scalar-relativistic MP2 run on an isolated pair of neutral Na and I atoms, lowest electronic state found, head-on collision, by centre-of-mass energy (remark: not checked against measurements) finished: distance of closest approach at 1000 eV = 0.521 Å, distance of closest approach at 3000 eV = 0.3481 Å
scalar-relativistic MP2 run on an isolated pair of neutral Ge and Hf atoms, lowest electronic state found, head-on collision, by centre-of-mass energy (remark: not checked against measurements; lacks spin-orbit coupling, which matters here) finished: distance of closest approach at 30 eV = 1.383 Å, distance of closest approach at 100 eV = 1.120 Å
scalar-relativistic PBE0 run on Cu–Pt pair (neutral atoms, isolated), energies in the center-of-mass system, collision at zero impact parameter, lowest state found (remark: not checked against measurements; lacks spin-orbit coupling, which matters here) finished: distance of closest approach at 1 eV = 1.796 Å, distance of closest approach at 3 eV = 1.713 Å, distance of closest approach at 10 eV = 1.554 Å, distance of closest approach at 30 eV = 1.352 Å, distance of closest approach at 100 eV = 1.102 Å
scalar-relativistic LDA run on an isolated pair of neutral Ca and Zr atoms, lowest electronic state found, head-on collision, by centre-of-mass energy (remark: not checked against measurements) finished: distance of closest approach at 1000 eV = 0.562 Å, distance of closest approach at 3000 eV = 0.3857 Å
scalar-relativistic PBE0 run on Xe–Tl pair (neutral atoms, isolated), energies in the center-of-mass system, collision at zero impact parameter, lowest state found (remark: not checked against measurements) finished: distance of closest approach at 300 eV = 1.055 Å, distance of closest approach at 1000 eV = 0.789 Å, distance of closest approach at 3000 eV = 0.578 Å
scalar-relativistic ωB97M-V run on Sc–Te pair (neutral atoms, isolated), energies in the center-of-mass system, collision at zero impact parameter, lowest state found (remark: not checked against measurements) finished: distance of closest approach at 1 eV = 1.960 Å, distance of closest approach at 3 eV = 1.879 Å, distance of closest approach at 10 eV = 1.702 Å, distance of closest approach at 30 eV = 1.457 Å, distance of closest approach at 100 eV = 1.148 Å, distance of closest approach at 300 eV = 0.864 Å
scalar-relativistic ωB97M-V run on Ca–Te pair (neutral atoms, isolated), energies in the center-of-mass system, collision at zero impact parameter, lowest state found (remark: not checked against measurements) finished: distance of closest approach at 1000 eV = 0.607 Å, distance of closest approach at 3000 eV = 0.4148 Å
scalar-relativistic LDA run on K–Sr pair (neutral atoms, isolated), energies in the center-of-mass system, collision at zero impact parameter, lowest state found (remark: not checked against measurements) finished: distance of closest approach at 1000 eV = 0.548 Å, distance of closest approach at 3000 eV = 0.376 Å